Simulation summary

With DD-r2SCAN, we obtain for Mg on Al's site next to Mg on Al's site in alpha-Al2O3 in R-3c (in its lowest form at each charge) (remark: the spin is unsure; not checked against measurements) a relaxation volume of the defect with charge +1, electron chemical potential at the VBM of 11.7 Å^3 and a defect relaxation volume in charge state +1 at EF = E_CBM of 19.8 Å^3.
With PBEsol + non-self-consistent spin-orbit coupling on rescaled r2SCAN geometries, we obtain for a freestanding 1.23 nm (001) film of PdSi (palladium monosilicide) in Pnma, orthorhombic (16-atomic-layer slab, both surfaces Si-terminated, unrelaxed spacing of 0.73 Å to the subsurface Pd layer, T = 300 K, transport along [010]) (remark: not checked against measurements) a ballistic conductance per unit width G/W of 8.75 G₀/nm, an area-specific ballistic conductance G_bal/A of 0.556 ×10¹⁵ S/m², a ratio of ballistic conductance per cross-sectional area to that of the bulk of 1.13 and a conductivity relative to bulk at the same constant relaxation time of 0.736.
Calculations on cobalt replacing titanium in rutile (titanium dioxide) (spin state with total moment 4 μB for defect charge -1 and 3 μB for defect charge -2) with r²SCAN (remark: the spin is unsure; a lower electronic state was found; depends on the cell's size; this method missed its lab check) yield a (-/2-) double acceptor level above the valence band of 0.88 eV and a (-/2-) double acceptor level below the conduction band of 1.34 eV.
With r2SCAN on r2SCAN+rVV10 geometries, we obtain for a surface Rh atom (bonded to 9 Rh, and to I of the adsorbate; 0.1 Å above the adsorbate-free surface's top heavy atom; one of 7 alike) beside intact adsorbed TiI4 on clean Rh(111) (at a coverage of 1.01/nm²) (remark: partly dissociated, with a bond stretched by over 18%; at best metastable, as a reacted form is lower) a ground-state q_Bader(Rh) of -0.02 e, a Bader charge of Rh with the core hole (hole charge included) of -0.13 e and a spread of the Rh 3d5/2 initial-state shifts across like atoms (highest minus lowest) of 0.11 eV.
With r²SCAN, we obtain for In on Al's site near the interface of amorphous Al2O3 on amorphous InGa3Zn2O8 (0.9 Å into the amorphous Al2O3 from interface 1, at a site bonded to 6 O) (remark: one site in one model; shallow levels aren't counted) an equilibrium charge state over the entire bandgap of amorphous InGa3Zn2O8 of 0.00 e.
With binary-encounter-Bethe (BEB) theory on G0W0 levels//ωB97X-D3(BJ), we obtain for gaseous SbH2(NEt2) (name: (diethylamido)dihydridoantimony) (remark: not checked against measurements) a Maxwell-averaged electron ionisation rate coefficient ⟨σv⟩ at Te = 2 eV of 7.2e-16 m³/s, a Maxwell-averaged electron ionisation rate coefficient ⟨σv⟩ at Te = 3 eV of 5.1e-15 m³/s, a Maxwell-averaged electron ionisation rate coefficient ⟨σv⟩ at Te = 5 eV of 3.1e-14 m³/s and a Maxwell-averaged electron ionisation rate coefficient ⟨σv⟩ at Te = 10 eV of 1.5e-13 m³/s.
Calculations on the reaction O-AlMe2* + H2 → O-AlHMe* + CH4 (co-reactant's ligand exchange; following O-H* + AlMe3 → O-AlMe2* + CH4; the grafted Al is bonded to one O and one OH of the surface) on α-cristobalite SiO2(101) slab with 4.9 single Si–OH groups per square nanometer of surface (simulation box cross-sectional area: 1.63 nm2) with r2SCAN+rVV10 yield a TS bond length of the new H-C bond of 1.45 Å, a TS bond length of the new Al-H bond of 1.74 Å, a H-H distance at the transition state (a bond that the reaction breaks) of 1.09 Å, a saddle-point distance R(Al···C) of the bond broken in the reaction of 2.11 Å and a lower bound on the imaginary barrier frequency ω‡ of 1260 cm⁻¹.
With GGA-PBEsol, we obtain for C diffusion along the coherent interface of Ir(111) with Ru(0001) (domain matching at 1:1 surface unit cells, 0° twist, Ru carrying strains of 0.5% and 0.5%) (remark: the same calculation in r2SCAN missed its lab check; an idealized interface) a segregation energy from the Ir lattice interior, most stable bulk site as reference (negative = stable segregation) of -0.47 eV.